DFT results

We ran DFT-PBEsol on a (11-20) film of PtNiO2 (about 7 Å thick (on the ordered crystal's own axes), with Co for the outermost Ni) and found that its average nearest-neighbour interatomic distance is 1.895 Å, its out-of-plane distance between the outermost atoms is 5.668 Å and its shortest interatomic distance between a substituted site and the remainder of the film is 1.831 Å.
We ran DFT-HSE06 on the (11-20) face of ordered Cd0.4Zn0.6Se (space group #160) (8.2 Å thick layer) and found that its average nearest-neighbour interatomic distance is 2.459 Å, its vertical distance between the film's topmost and bottommost nuclei is 6.952 Å and its shortest interatomic contact is 2.397 Å.
We ran DFT-r2SCAN on the (100) face of FLaPRh (space group #129) (5.8 Å thick layer) and found that its average nearest-neighbour interatomic distance is 2.371 Å, its vertical distance between the film's topmost and bottommost nuclei is 4.884 Å and its shortest interatomic contact is 2.244 Å.
We ran DFT-r2SCAN on the (10-11) face of Co7Ta6 (space group #166) (12.3 Å thick layer) and found that its average nearest-neighbour interatomic distance is 2.470 Å, its vertical distance between the film's topmost and bottommost nuclei is 11.60 Å and its shortest interatomic contact is 2.335 Å.
We ran DFT-PBEsol on a (110)-oriented slab of HfPd2Sn (t ≈ 9 Å, outermost Hf atoms replaced with Mg) and found that its average nearest-neighbour interatomic distance is 2.730 Å, its out-of-plane distance between the outermost atoms is 7.100 Å and its shortest interatomic distance between a substituted site and the remainder of the film is 2.857 Å.
When the (11-20) surface of HgGa4Sb4Te (space group R3m) (8.7 Å film) is calculated with DFT-HSE06, the average nearest-neighbour interatomic distance is 2.650 Å, the vertical distance between the film's topmost and bottommost nuclei is 7.441 Å and the shortest interatomic contact is 2.590 Å.
We ran DFT-r2SCAN on the (10-10) face of rhombohedral C6Ca (6.2 Å thick layer) and found that its average nearest-neighbour interatomic distance is 1.558 Å, its vertical distance between the film's topmost and bottommost nuclei is 6.386 Å and its shortest interatomic contact is 1.289 Å.
When a (001)-oriented slab of Cu3Ni (thickness ≈ 13 Å, indexed as {10-10} in the underlying hexagonal cell, In substituted for the outermost Cu) is calculated with DFT-PBEsol, the average nearest-neighbour interatomic distance is 2.479 Å, the out-of-plane distance between the outermost atoms is 12.36 Å and the shortest interatomic distance between a substituted site and the remainder of the film is 2.673 Å.